First-principles data

BaLaAu₃ (Cmcm, No. 63) was studied in r²SCAN, where its calculated band-gap energy (incl. SOC) equals 0.00 eV.
Within r²SCAN, CoIr (P6̄m2, No. 187) is found to have a calculated band-gap energy (incl. SOC) of 0.00 eV.
Within r²SCAN, Sc₃Ir₄Al₈ (Fm3̄m, No. 225) is found to have a calculated band-gap energy (incl. SOC) of 0.00 eV.
Within r²SCAN, Nb₄Rh₅Ir (P1̄, No. 2) is found to have a calculated band-gap energy (incl. SOC) of 0.00 eV.
La₂Ni₄IrSb₃ (P4̄m2, No. 115) was studied in r²SCAN, where its calculated band-gap energy (incl. SOC) equals 0.00 eV.
Sr2PtP2 (C2/m) was studied in HSE, where its calculated band-gap energy (incl. SOC) equals 0.00 eV.
MgPt₂Cu (P4/mmm, No. 123) was studied in r²SCAN, where its calculated band-gap energy (incl. SOC) equals 0.00 eV.
TaNbCSe₂ (P3m1, No. 156) was studied in HSE, where its calculated band-gap energy (incl. SOC) equals 0.00 eV.
Within r²SCAN, Ni₂PtAl₃ (P3̄m1, No. 164) is found to have a calculated band-gap energy (incl. SOC) of 0.00 eV.
Within r2SCAN+rVV10, Ca₂InBi₅ (Cmmm, No. 65) is found to have a calculated band-gap energy (incl. SOC) of 0.00 eV.
In8SbAs7 (F-43m) was studied in HSE, where its calculated band-gap energy (incl. SOC) equals 0.07 eV.
HfPdZn (P6̄2m, No. 189) was studied in r²SCAN, where its calculated band-gap energy (incl. SOC) equals 0.00 eV.